Simulation summary

ordered AuMg0.5Zn0.5 in P4/mmm (cell parameters taken from Au2AgZn) was studied in LDA, where its electronic DOS in a window of about ±0.2 eV centered on the Fermi energy equals 0.259 states/eV per atom and its average Fermi velocity equals 10.45 10⁵ m/s.
Within r2SCAN+D3(BJ), CO2 in Pbcn is found to have an electron effective mass of 0.71 m_e.